At the DFT (PBEsol) level, the band of the umbrella of CH3 bonded to Si (3 modes per cell) at the reacting site after the step Si-H* + SiMe3Cl → Si-SiMe3* + HCl on Si(100)-(2×1):H with one H bonded to each Si of every dimer (in-plane cell area of 1.2 nm²) (remark: not checked against measurements; the product may have lower forms; rough, from few k-points) shows an infrared intensity per cell, sum of the two in-plane polarizations of 64 km/mol.
According to DFT (PBEsol), the band of the O-H stretch of hydrogen-bonded OH bonded to Si (the lower in wavenumber of 2 such; one mode per cell) on amorphous SiO2 with 4.1 OH per nm² (1.5 nm² cell) (remark: not checked against measurements; one small patch, and a learned potential made the glass) has an absolute IR intensity A per cell (E-field perpendicular to the surface) of 0.2 km/mol.